DFT results

r²SCAN+SOC run on HfGe3Zr4N2 (Fmmm) finished: enthalpy of formation = -0.38 eV/atom
MACE-MPA-0 (machine-learned potential) run on magnesium selenate (MgSeO4) (I-4) finished: enthalpy of formation = -1.55 eV/atom [measured: MgSeO4 (phase not stated): formation enthalpy -968.51 kJ/mol (298 K)]